Crystal & System & Functional & Remark & Energy of the transition state relative to the neutral site alone and NH3 in the gas [eV] \\
\hline
O vacancy near the interface of SiO₂-on-Si(001) (structure model 3) & 0.9 Å into the Si from interface 1, total charge 0, reaction: among the atoms of Si-Si + NH3, a step that breaks N-H and forms Si-H & r2SCAN meta-GGA & one path at one site in one model; a more direct path may be much lower; not checked against measurements & 0.13 \\